Calculations on the (010) surface plane of CaScO(BO3) in Pnma (top layer a half-occupied layer of CaScO(BO3), then CaScO(BO3)) with r2SCAN yield a computed surface gap of 4.43 eV.
With DD-RSH-CAM, we obtain for H vacancy in Li4CaB10O16(OH)4 in Pnc2 (site 4c at 0.32 0.12 0.36) (remark: further charges may be stable) an E_CBM - E(0/-1) of 5.21 eV.
Calculations on Nb on Al's site in BaAlNbO5 in C2/c with DD-RSH-CAM (remark: further charges may be stable) yield an E(+2/+1) - E_VBM of 4.62 eV and an E_CBM - E(+2/+1) of 1.26 eV.
With HSE06, we obtain for Zr on Y's site next to a vacancy of Y in cubic Y2O3 in Ia-3 a metastable acceptor ionization energy (0/-1) of 1.41 eV, a metastable E_CBM - E(0/-1) of 4.25 eV, a metastable E(-1/-2) - E_VBM of 1.38 eV and a metastable E_CBM - E(-1/-2) of 4.28 eV.
With r2SCAN, we obtain for a neutral C vacancy in Mo2C in P-31m (site 2d at 1/3 2/3 0.5, C-rich) an energy of formation with atoms fixed at their unrelaxed positions of 0.87 eV and a change in net magnetic moment of 0.0 μ_B.
With r2SCAN+U, we obtain for the Sr2MnGaO5 (110) surface in Ima2 (top layer a half-occupied layer of Mn, then SrO, from the bulk band edges) a VBM depth below vacuum of 4.46 eV.
Calculations on the BaPbSi2O6 (010) surface in Cmcm (top layer Ba, then 4 O, from the bulk band edges) with r2SCAN yield a CBM depth below vacuum of 0.29 eV.
With HSE06, we obtain for the orthorhombic perovskite lanthanum scandate (100) surface (top layer 2 O, then LaO, from the bulk band edges) a VBM depth below vacuum of 6.88 eV.
With r2SCAN, we obtain for the double perovskite LiLa2SbO6 (010) surface (top layer O, then O and La) a position of filled surface states above the valence band edge of 0.51 eV, an unoccupied surface-state position below the conduction band edge of 1.46 eV and a scalar surface stress ½ Tr f (positive if tensile) of 0.4 N/m.
Calculations on the (001) surface of CaAuAl in Pnma (ending in Ca over Au) with r2SCAN yield a work function φ of 2.87 eV.
Calculations on a defect pair of a C-on-P substitution and a C-on-P substitution in zinc blende indium phosphide with HSE06 (remark: the host may rearrange around C_P–C_P(0)) yield a metastable E(+1/0) - E_VBM of 0.68 eV and a metastable donor ionization energy (+1/0) of 0.67 eV.
Calculations on Fe migration by the interstitial mechanism in Ga2O3 (β-phase, charge +3, unpaired electrons: 5) with HSE06 (remark: this method missed its lab check) yield a diffusion barrier along [0 1 0] of 0.66 eV.
With HSE06, we obtain for the orthorhombic Ru2Ge3 (010) surface (top layer Ru, then RuGe2, from the bulk band edges) a CBM depth below vacuum of 3.78 eV.
With r2SCAN+rVV10 with HSE06 band edges, we obtain for an O-on-P substitution in Cs2RbInP2 in Ibam (at the chemical potential limit most favorable to the defect) (remark: further charges may be stable) an energy of defect formation with the Fermi level at the gap centre of 1.56 eV.
Calculations on a neutral Rh vacancy in MnRh in Pm-3m (Rh-rich) with r2SCAN yield an energy of formation with atoms fixed at their unrelaxed positions of 1.60 eV and a change in net magnetic moment of 0.4 μ_B.
Calculations on the (102) surface of Mg2HgZnS4 in I-42m (ending in Mg2HgZnS4 over Mg2HgZnS4, from the bulk band edges) with HSE06 yield a CBM depth below vacuum of 4.08 eV.
With r2SCAN+U, we obtain for the CaMnF6 (100) surface in Fm-3m (top layer F, then CaMnF4, from the bulk band edges) a VBM depth below vacuum of 9.69 eV.
Calculations on a N-on-O substitution in LiNbO3-type magnesium titanate in R3c with r2SCAN with HSE06 band edges yield an emission FWHM at 300 K for electron capture in charge state 0 of 0.67 eV.
Measurements on LaGaO3 (orthorhombic perovskite, Pnma) find a band gap of 4.4 eV. With r2SCAN, we obtain for rhombohedral lanthanum gallate a computed E_gap of 4.44 eV.
Calculations on electron self-trapping in Ba3(BO3)P in P63/mmc with r2SCAN (remark: no self-trapped carrier was found) yield a trapping energy of 0.00 eV.
With r2SCAN+U, we obtain for the (100) surface of Mg2NiTa2O8 in C2/c (ending in half a plane of Ni over O) a specific surface energy of 1.17 J/m2.
With r2SCAN+rVV10 with HSE06 band edges, we obtain for H in an interstitial position in HgCd2S3 in Cc an E(+1/0) - E_VBM of 1.51 eV and a donor ionization energy (+1/0) of 0.01 eV.
With HSE06, we obtain for a defect pair of a S-on-N substitution and an Al vacancy in wurtzite aluminum nitride in P63mc (remark: S_N–v_Al can rearrange into a lower defect) a net spin magnetic moment ms at defect charge 0 of 2 μ_B, a net spin magnetic moment ms at defect charge -1 of 1 μ_B and a net spin magnetic moment ms at defect charge -2 of 0 μ_B.
With r2SCAN+rVV10 with HSE06 band edges, we obtain for a Se vacancy in Cd4TeSe3 in R3m (Wyckoff position 3a (0, 0, 0.56)) (remark: further charges may be stable) an E(+2/0) - E_VBM of 0.46 eV and an E_CBM - E(+2/0) of 0.45 eV.